compound; space group; method; formation energy from the elements [eV per atom]; observed
La2MgO4; P42/ncm, No. 138; r²SCAN; -3.45; -
BaMgAs2O7; P21/c; r2SCAN+rVV10; -2.22; -
Li2MgGeO4; P4122, No. 91; r²SCAN; -2.33; -
LiHSe; Ama2, No. 40; r²SCAN; -0.74; -
beta-SnF2; P212121; r²SCAN; -2.40; SnF2 (C2/c): formation enthalpy = -648.5 kJ/mol (298.15 K)
KLiCo2O4; R-3m, No. 166; r2SCAN+rVV10; -1.62; -
SrThSb; I4/mmm, No. 139; r2SCAN+rVV10; -0.90; -
KBiTi2O6; I4mm, No. 107; r²SCAN; -2.66; -
SnSe; Pmn21, No. 31; r²SCAN; -0.42; SnSe (Pnma): formation enthalpy = -88.6 kJ/mol, or -0.459 eV/atom
BaEuSiO4; Pnma; r²SCAN; -3.22; -
ilmenite-type LiAsO3; R-3, No. 148; r²SCAN; -1.72; -
PrMgPd2; Fm-3m, No. 225; r²SCAN; -0.66; -